LAK on r2SCAN geometries gives a Ga atom (bonded to 4 O; to 5 O without the defect; 2.28 Å from the defect) at an O vacancy (charge +2; the missing O was bonded to 3 Ga; nearest metals Ga at 1.4 Å, Ga at 2.0 Å, Ga at 2.3 Å, Ga at 2.7 Å and Ga at 3.3 Å) in glassy Ga₂O₃ (remark: such values missed their lab check; a learned potential made the glass) a C_Q(⁷¹Ga) of -24.0 MHz.